amorphous InGaZnO4 cooled from the melt at 3 K/ps, O atom (bonded to 2 In, 1 Ga and 1 Zn; 3.86 Å from the defect) (the higher in coupling of 2 such) at interstitial H (charge +1; as a hydroxyl; nearest metals Ga at 2.3 Å, Ga at 2.4 Å, In at 2.6 Å, Ga at 3.0 Å and Ga at 3.0 Å) / HSE06 on r2SCAN geometries (remark: such values missed their lab check; a learned potential made the glass; the sign means little, as η is near 1) / ¹⁷O C_Q: 2.65 MHz